Calculations on acid hydrolysis of the Si–F bond in Si(OH)2F-F by aqueous H3O⁺ (3 extra explicit H2O, [etchant] = 1 M, associative alternative to the lowest pathway found) with ωB97M-V/C-PCM//B3LYP-D4 (remark: this method missed its lab check; probably too high, as the hydronium must stay beside the bond) yield a ΔG‡(25 °C, largest rise from reactants or any earlier minimum) of 106.2 kJ mol⁻¹.
Calculations on the reaction Si3H8* → SiH3SiHSiH3* + H* on Si-terminated CoSi2(111) precovered with 6.3 CH2CHCH2 per nm² (1.12 nm² cell) with rev-vdW-DF2 (remark: not checked against measurements; the surface itself rearranges; an adsorbed state may be short-lived; the search may have missed a lower arrangement of the layer) yield a ΔE of reaction with adsorbates at infinite separation of 1.19 eV.
With transition-state theory on rev-vdW-DF2//r2SCAN+rVV10, we obtain for the reaction Mo(cht)(CO)3 → Mo(cht)(CO)3* (between the inhibitors; Mo(cht)(CO)3 = tricarbonyl(cycloheptatriene)molybdenum) at a full inhibitor layer of bis(dimethylamino)dimethylsilane (bound by SiMe2(NMe2)2 → SiC4H12N* + C2H6N*; 1.3 per nm²) on bare W(110) surface (1.48 nm² slab cell, gas phase at 10 Pa) (remark: not checked against measurements; from a constrained structure, not a true saddle; the inhibitors move aside, over an unknown barrier; the top may be a constrained point on the way into the layer; with estimated vibrations) a log10 of the forward rate constant from the adsorbed state (s⁻¹) at 250 °C of -6.5.
With optB88-vdW//rev-vdW-DF2, we obtain for the dissociation of adsorbed MoCl3 into adsorbed MoCl2 and Cl on Mo/Si-terminated tetragonal MoSi2(110) (remark: this method puts whole depositions too far uphill) a ΔE of reaction with adsorbates at infinite separation of -0.03 eV.
With HSE06 on r2SCAN geometries, we obtain for a Ga atom (bonded to 4 O; 3.78 Å from the defect) at interstitial H (charge -1; as H on metal; nearest metals Zn at 1.7 Å, Ga at 1.7 Å, Zn at 2.3 Å, Zn at 2.7 Å and Ga at 3.1 Å) in In-Ga-Zn oxide (amorphous, 4:1:1 metal atomic ratio) (remark: such values missed their lab check; a learned potential made the glass; usually not the lowest form at this charge) a ⁷¹Ga quadrupolar coupling constant C_Q of 19.8 MHz.
With LAK on r2SCAN geometries, we obtain for a Ga atom (bonded to 4 O; to 5 O without the defect; 2.30 Å from the defect) at an O vacancy (charge 0; the missing O was bonded to 1 In and 3 Ga; nearest metals In at 1.8 Å, Ga at 2.0 Å, Ga at 2.3 Å, Ga at 2.3 Å and Zn at 3.5 Å) in In-Ga-Zn oxide (amorphous, 2:3:1 metal atomic ratio) (remark: such values missed their lab check; a learned potential made the glass) a ⁷¹Ga quadrupolar coupling constant C_Q of 18.3 MHz.
With ωB97M-V//ωB97X-D3(BJ), we obtain for TaO2(OH)⁺ → OH⁺ + TaO2 (gas phase) (remark: not checked against measurements) a 0 K dissociation energy of 8.06 eV.
With transition-state theory on rev-vdW-DF2//r2SCAN+rVV10, we obtain for the reaction SiHCl3(g) + H* → SiHCl2* + HCl(g) (exchange with a surface group; the two bonds swap partners) at a surface Si atom that is rebonded to a step on H-covered Si(001)-2×1 with rebonded SB steps (4.73 nm² cell) (remark: not checked against measurements) a log rate (base 10, s⁻¹ per free site) with the gas at 1 Torr as the initial state, at 400 °C of -8.5, a log rate (base 10, s⁻¹ per free site) with the gas at 1 Torr as the initial state, at 600 °C of -6.0, a log rate (base 10, s⁻¹ per free site) with the gas at 1 Torr as the initial state, at 800 °C of -4.3, a log rate (base 10, s⁻¹ per free site) with the gas at 1 Torr as the initial state, at 1000 °C of -3.2, a log10 of the rate constant in s⁻¹ from the adsorbed state at 400 °C of 0.5 and a log10 of the rate constant in s⁻¹ from the adsorbed state at 600 °C of 3.4.